Formula; Space group; System; Method; Result
MgRh2NiC; P4/mmm; Co substituting for Rh, 1 in 12; HSE06; density of electronic states g(E) within roughly 0.4 eV on either side of the Fermi level 0.165 states/eV per atom
Cd6HgS5Se2; R3m; -; revPBE0; "calculated largest eigenvalue gap in the neighborhood of the Fermi level 1.815 eV; calculated ε(lowest unoccupied) − ε(highest occupied) 1.815 eV"